Formula; Space group; System; Method; Remark; Result
Na₃BS₃ (sodium orthothioborate); No. 15; -; HSE06 hybrid DFT; -; "theoretical largest Eg near the Fermi energy 3.635 eV; theoretical energy gap between occupied and unoccupied states 3.635 eV"
Sr₃Ca₅(112̄0); No. 166; 4.0 Å film; HSE06 hybrid DFT; -; theoretical bandgap 0.0 eV
Sr₂Ca₄La(112̄0); No. 156; 9.7 Å film; MACE-MPA-0 (machine-learned potential); -; specific surface energy 0.4 J/m²
chalcopyrite ZnSnN2; I-42d; (110) surface, 5.0 Å film; HSE06 hybrid DFT; -; theoretical bandgap 1.5 eV
Ta₂MoCo₉(0001); No. 164; 12.4 Å film; HSE06 hybrid DFT; doubtful: it includes the strain energy of another functional's geometry; specific surface energy 3.0 J/m²
Ni₄Zn₃Ga; No. 51; neutral gallium vacancy (V_{Ga}), 32-atom cell, from the pure elements; HSE06 hybrid DFT; doubtful: it includes the strain energy of another functional's geometry; E_f 2.7 eV
ScRh4Ga3; Pmmm; neutral Ga vacancy (next to 6 Ga and 8 Rh), 32-atom cell, from the pure elements; PET-OMAD-S (machine-learned potential); -; E_f 1.8 eV
V₁₁Pt(001); No. 71; 12.4 Å film; HSE06 hybrid DFT; doubtful: it includes the strain energy of another functional's geometry; specific surface energy 3.1 J/m²
La₂ZnIrO₆(010); No. 14; 8.6 Å film; GGA-PBEsol; -; maximum atom-resolved spin moment 0.461 μ_B
Mg₃BN₃ (magnesium boron nitride); No. 123; substitutional silver impurity at the magnesium site (Ag_{Mg}) (4-fold site), 1 in 24; r2SCAN+rVV10; -; energy of substitution 3.7 eV
Mg₄Pd₃; No. 148; neutral hydrogen in an interstitial position (Hᵢ), 28-atom cell, Pd-rich; r2SCAN meta-GGA; -; E_f 0.0 eV
TiNi7; Fm-3m; -; r2SCAN+rVV10; -; "DOS near EF (about ±0.4 eV) 0.950 states/eV per atom; spin polarization around the Fermi energy -64.53 %; maximum atom-resolved spin moment 0.978 μ_B"
GdAgSi; No. 189; substitutional hafnium impurity at the gadolinium site (Hf_{Gd}), 1 in 9; GGA-PBEsol; -; energy of substitution 0.7 eV
Cd₂Zn₃S₂Se₃(100); No. 44; 6.0 Å film; DFT-LDA; -; theoretical minimum direct band gap 1.518 eV
CrSnO₄(100); No. 119; 5.7 Å film; r2SCAN meta-GGA; -; electron affinity χ 5.4 eV
KCrS₂ (potassium chromium disulfide); No. 164; (101̄0) slab, 6.2 Å film; SCAN+rVV10; -; magnetic moment 0.8 μB per atom